Computed values

HSE06 on r2SCAN geometries gives a Zn atom (bonded to 4 O; 2.69 Å from the defect) at an O vacancy (charge 0; the missing O was bonded to 1 Ga and 3 Zn; nearest metals Ga at 1.5 Å, Zn at 1.5 Å, Zn at 2.6 Å, Zn at 2.7 Å and Ga at 3.6 Å) in amorphous InGaZnO4 (remark: such values missed their lab check; a learned potential made the glass; the sign means little, as η is near 1) a zinc-67 quadrupolar coupling C_Q of 28.3 MHz.